DFT results

Y$_{12}$Cu$_6$Al (Im$\bar{3}$) by r²SCAN (remark: metallic, and in good metals electrons carry most of the heat) => bulk over shear modulus 1.96, longitudinal sound speed 4.38 km/s, transverse sound speed 2.41 km/s, mean sound speed 2.69 km/s, Debye temperature 273 K, minimum lattice thermal conductivity 0.60 W/(m K)
K2AgPdF6 (Fm-3m) by HSE => calculated band gap 0.0 eV
C$_{14}$H$_9$ClN$_2$ (P2$_1$) by r2SCAN+rVV10 => distance to the next valence band 0.00 eV
YNi2Ge (Pnma) by r²SCAN => field gradient Vzz (Ge) 4.33 ×10²¹ V/m², field gradient's asymmetry (Ge) 0.81, quadrupole coupling size (Ge) 20.5 MHz, highest NQR line (Ge) 3.23 MHz
Co$_4$Al$_3$Ge (Pmmm) by r²SCAN => shear modulus 114 GPa, Young's modulus 284 GPa, Poisson ratio 0.25, density 7.02 g/cm³, hydrostatic bulk modulus 186 GPa, universal anisotropy index 0.25
LaRhBi2 (I4/mmm) by r2SCAN+rVV10 => energy of formation -0.7 eV/atom
V$_3$Mn$_5$ (Cmmm) by r²SCAN => magnetisation 0.53 T, spin polarisation at Fermi level 80 %
Zn$_3$Ga$_{12}$Al (P$\bar{1}$) by r²SCAN => states at the Fermi level 0.30 per eV per atom